Calculated properties

In₅P₃Sb₂ (C2); PET-OMAD-S (machine-learned potential); θD from the mean sound velocity: 235.0 K
14H-plumbous iodide; TASK; calculated smallest direct gap: 3.648 eV; vs experiment: PbI2 (P-3m1): band gap = 2.3 eV
As₂Ga₃InN₂(010) (Cm), 5.4 Å film; HSE03; VBM depth below vacuum: 5.23 eV
O₆Rh₂Sr(112̄0) (P3̄1m), 7.8 Å film; r²SCAN+D3(BJ)-ATM; density of states within about 0.2 eV of the Fermi energy: 0.224 states/eV per atom; spin polarization near the Fermi level: -91.06 %; maximum spin magnetic moment on a single atom: 0.481 μ_B
AgBa₆N (R3̄), neutral point defect Va_N, 32-atom cell; PBEsol; mean radial displacement of the defect's first coordination shell (positive outward): 0.297 angstrom; largest host-atom relaxation distance: 0.307 angstrom
RaGa2Br6, sheet; PBEsol; calculated widest DOS gap near the Fermi level EF: 3.375 eV; calculated occupied-unoccupied gap: 3.375 eV
rutile germanium(IV) oxide (P4₂/mnm), point defect Co_Ge, 1 in 8; LDA+U; calculated occupied-unoccupied gap: 0.270 eV
CuPd₂V (Fmmm), point defect Nb_V, 1 in 8; SevenNet-0 (machine-learned potential); substitution energy E_sub: -0.60 eV
Ca2ZrPd9 (P4/mmm), Pt substituting for Pd (site 3 of 4), 1 in 18; WC; density of states within about 0.4 eV of the Fermi energy: 0.657 states/eV per atom
ZrMoCN (P3), Nb substituting for Zr (3-fold site), 1 in 9; AM05 (remark: doubtful: it includes the strain energy of another functional's geometry); substitution energy E_sub: 0.27 eV
Ir₅Mn (Cmmm); HSE06; calculated VBM–CBM gap: 0.00 eV
Bi₂CaSn₂ (R3̄m); r2SCAN; average volume per atom: 32.6 Å³/atom